First-principles data

[DFT (LDA)] TiPt3SSe7 (Pm), +2.4% uniaxial strain along [010], other dimensions held: density of states within about 0.4 eV of the Fermi energy = 0.244 states/eV per atom